Computed values

At the r2SCAN level, AgTiHf2 (#123) shows a g(EF) of 0.79 per eV per atom.
According to r2SCAN, Gd10Si8O3 (#191) has a g(EF) of 0.28 per eV per atom.
At the r2SCAN+rVV10 level, BiLa4Sb2As (#10) shows a g(EF) of 0.062 per eV per atom.
According to r2SCAN, Ag6Pt2Pd (#12) has a g(EF) of 0.33 per eV per atom.
At the r2SCAN level, Pt5FeMn2 (#65) shows a g(EF) of 0.42 per eV per atom.
According to r2SCAN, PbAuPr (#194) has a g(EF) of 0.30 per eV per atom.
At the r2SCAN level, AlY2SiC (#11) shows a g(EF) of 0.34 per eV per atom.
According to r2SCAN, CuIrNi2Sc4 (#166) has a g(EF) of 0.56 per eV per atom.
At the r2SCAN level, Zn4Cu2Y (#139) shows a g(EF) of 0.29 per eV per atom.
According to r2SCAN, Yb2Tl (Pnma) has a g(EF) of 1.45 per eV per atom.
According to r2SCAN, AlZn3Hf2 (#194) has a g(EF) of 0.50 per eV per atom.
According to r2SCAN, Mg2PtZn (Pmmn) has a g(EF) of 0.35 per eV per atom.
At the r2SCAN level, Hf4ZrIn (C2/m) shows a g(EF) of 1.03 per eV per atom.
According to r2SCAN, In2HgY (#123) has a g(EF) of 0.32 per eV per atom.
At the r2SCAN level, Sc2Ca2Si2O (#139) shows a g(EF) of 0.094 per eV per atom.
According to r2SCAN, Ga3Pt2RhSc3 (#189) has a g(EF) of 0.68 per eV per atom.